Simulation summary

compound	space group	method	compression modulus [GPa]
ScHfRh	P4/nmm	r²SCAN	118
orthorhombic Y2NiRhGa4	Amm2	r²SCAN	102
triclinic K2Mo4O13	-	r²SCAN	30
triclinic C14H12O5	P-1	r2SCAN+rVV10	13